{"formula": "Au2InSn", "sg": "Pmmn", "case": "started as Pmmn", "xc": "MACE-MPA-0 (machine-learned potential)", "shear modulus (Hill average) [GPa]": 13.90, "Young's modulus (Hill average) [GPa]": 39.03, "Poisson's ratio (Hill average)": 0.404, "longitudinal speed of sound in a polycrystal [km/s]": 2.794, "transverse speed of sound in a polycrystal [km/s]": 1.121, "elastic Debye temperature [K]": 131.9}
{"formula": "trigonal Ca₃Ga₃Si₂SbO₁₄", "sg": "P321", "xc": "SevenNet-l3i5 (machine-learned potential)", "shear modulus (Hill average) [GPa]": 26.01, "Young's modulus (Hill average) [GPa]": 71.87, "elastic constant C11 [GPa]": 139.4, "elastic constant C12 [GPa]": 74.43, "elastic constant C13 [GPa]": 73.09, "elastic constant C33 [GPa]": 205.3}